Q: What does DFT-PBE give for GaAlO₃(010) surface (Cc, No. 9) (5.6 Å film)?
A: The valence band maximum below the vacuum level is 6.97 eV.

Task: estimate the DFT (LDA) result for InAl₃As₄(100) surface (I4/mmm, No. 139) (13.4 Å film) (remark: doubtful: it includes the strain energy of another functional's geometry).
Answer: γ_surf 0.53 J m⁻²

Q: What does DFT-PBE give for the (010) surface of Pt3S2Se4 (Cm) (7.4 Å film)?
A: The work function φ is 5.03 eV.

Q: What does AM05 give for TaGe₂(0001) surface (P6₂22, No. 180) (4.5 Å film)?
A: The average DOS within approximately ±0.2 eV of the Fermi level is 0.580 states/eV per atom.

Q: What does DFT-PBE give for In₃Ga₃PAs₅ (P3m1, No. 156)?
A: The compression modulus is 55 GPa.

Q: What does DFT-PBEsol give for the (110) surface of Mg3Zn2O5 (I4/mmm) (4.2 Å film)?
A: The γ_surf is 0.89 J m⁻².

Q: What does rVV10 give for a nanosheet of SnGe₃I₈ (R3̄m, No. 166) (1 layer)?
A: The computed smallest valence-to-conduction band gap at the same k-point is 2.363 eV.

Task: estimate the DFT-PBE result for NbMn(101̄0) surface (R3̄m, No. 166) (5.2 Å film) (remark: doubtful).
Answer: average DOS within approximately ±0.2 eV of the Fermi level 1.260 states/eV per atom

Q: What does DFT (r2SCAN) give for the C_N defect (site 2 of 2) in beta-Si₃N₄ (P6₃/m, No. 176) (12.5% C)?
A: The net spin magnetisation per cell is 1 μ_B and the highest spin magnetic moment among all atomic sites is 0.383 μ_B.

Task: estimate the DFT (r2SCAN) result for Pd2BiSb (P-6m2).
Answer: average DOS within approximately ±0.4 eV of the Fermi level 0.482 states/eV per atom

Task: estimate the DFT-PBEsol result for InGaSb2 (P1).
Answer: computed occupied-unoccupied gap 0.000 eV

In the lab, Y2O3 (monoclinic, C2/m) shows a mean surface energy of 2.78 J/m² (surface enthalpy).
Q: What does DFT-PBEsol give for B-type Y₂O₃(100) surface (11.3 Å film)?
A: The γ_surf is 1.23 J m⁻².

Task: estimate the DFT-PBEsol result for the Vac_Ru⁰ defect in RuAl (R3̄m, No. 166) (under +1% of biaxial strain in the (111) plane, 32-atom cell).
Answer: average DOS within approximately ±0.4 eV of the Fermi level 0.731 states/eV per atom

In experiments on HgTe (F-43m), the ionisation energy is 5.5 eV (photoelectric threshold).
Task: estimate the MS2 result for HgTe(110) surface (F4̄3m, No. 216) (11.5 Å film).
Answer: valence band maximum below the vacuum level 4.95 eV

Q: What does SCAN give for IrNiCu (P3m1, No. 156)?
A: The average volume per atom is 12.1 A^3/atom.

Task: estimate the DFT-PBE result for chalcopyrite CuInS₂(110) surface (I4̄2d, No. 122) (9.9 Å film).
Answer: γ_surf 0.40 J m⁻²

Q: What does DFT (r2SCAN) give for Y₄P₂SeS₂ (P4̄2m, No. 111) (remark: doubtful: it includes the strain energy of another functional's geometry)?
A: The mixing energy relative to Y₄P₂Se₃ and Y₄P₂S₃ in the P4̄3m structure is -1.027 meV/atom.

Task: estimate the SevenNet-l3i5+D3(BJ) (machine-learned potential) result for Ca₂TiMnO₆ (P4/mmm, No. 123).
Answer: Voigt–Reuss–Hill shear modulus 93.52 GPa, E_VRH 236.6 GPa, elastic stiffness coefficient c11 297.1 GPa, elastic stiffness coefficient c12 114.7 GPa, elastic stiffness coefficient c13 96.31 GPa and elastic stiffness coefficient c33 300.1 GPa

Task: estimate the DFT (LDA) result for GaAlN₂(112̄0) surface (R3m, No. 160) (4.7 Å film) (remark: doubtful: it includes the strain energy of another functional's geometry).
Answer: γ_surf 2.42 J m⁻²

Task: estimate the PBE+D3(BJ) result for a sheet of GeSSe (P2/m) (4 layers).
Answer: energy of cleavage 0.38 J m⁻²

Q: What does DFT (LDA) give for a neutral In vacancy in Ti4InAlC2 (P-6m2) (32-atom cell)?
A: The average outward relaxation of the first-neighbor shell around the defect is 0.003 Å and the largest displacement of a host atom is 0.025 Å.

Task: estimate the DFT-PBEsol result for Ba3TiMoO8 (R3m).
Answer: formation energy -2.82 eV per atom

Q: What does DFT (LDA) give for alpha-cristobalite GeO₂(001) surface (9.1 Å film)?
A: The γ_surf is 1.79 J m⁻².

Q: What does DFT (LDA) give for a sheet of Ga2SeS (P3m1) (3 layers)?
A: The computed smallest valence-to-conduction band gap at the same k-point is 1.371 eV.

Task: estimate the DFT (LDA) result for W₃Ti₂SiC₆ (P6̄2m, No. 189).
Answer: average DOS within approximately ±0.4 eV of the Fermi level 0.373 states/eV per atom

Q: What does DFT-PBE give for the (100) surface of TiAg (P4/nmm) (7.1 Å film)?
A: The average DOS within approximately ±0.2 eV of the Fermi level is 0.885 states/eV per atom.

Q: What does PBE+D3(BJ) give for Sr₄H₃F₅ (P4̄3m, No. 215) (remark: doubtful)?
A: The electron effective mass is 2.52 m₀.

Q: What does SevenNet-0 (machine-learned potential) give for TiNbSi4 (P21/m) (remark: without LO-TO splitting)?
A: The top zone-centre optical mode is 349 cm⁻¹.

In the lab, Bi2Te3 (R-3m) shows an electron affinity of 5.2 eV.
Task: estimate the r²SCAN+rVV10 result for a sheet of Bi2Te3 (R-3m) (1 layer).
Answer: electron affinity (EA) 4.34 eV

Q: What does MACE-MPA-0 (machine-learned potential) give for Zr4CN3 (Pm-3m)?
A: The Debye temperature ΘD from the average sound velocity is 674.2 K.

Task: estimate the DFT-PBE result for SnGeSeTe(112̄0) surface (R3m, No. 160) (8.5 Å film).
Answer: γ_surf 0.20 J m⁻²

Measurements on bulk ZnO (zinc blende, F-43m) find a band gap of 3.27 eV.
Task: estimate the DFT-PBE result for the (110) surface of ZnO (F-43m) (11.5 Å film).
Answer: computed Eg 1.07 eV